Formula; Symmetry; Case; Functional; 50% thermal conductivity accumulation frequency at 100 nm grain size [cm^-1]; 90% thermal conductivity accumulation frequency at 100 nm grain size [cm^-1]
ZnBeSe₂; I4̄2d; at 300 kelvin; r²SCAN; 70; 174